Calculated properties

Compound	Symmetry	Method	Remark	Energy per atom referenced to the Pm-3m structure [meV atom⁻¹]
magnesium scandium oxide MgSc3O	Cmcm	vdW-DF3-opt2	doubtful: it includes the strain energy of another functional's geometry	60.44